Simulation summary

crystal	symmetry	method	compression modulus [GPa]
SrPd2Pt3	P6/mmm	DFT (r2SCAN)	158
La3Pd3Bi4	I-43d	r2SCAN+rVV10	76